Computed values

At the GGA-PBE level, the (001) surface of Sn2Ni3 (Pnma) (slab thickness = 4.1 Å) shows a vacuum work function of 4.49 eV.
At the GGA-PBE level, the (11-20) surface of theta-tantalum mononitride (P-6m2) (slab thickness = 5.9 Å) shows a vacuum work function of 4.39 eV. In experiments on TaN (phase not stated), the work function is 4.3 eV (film, approximate, gate metal).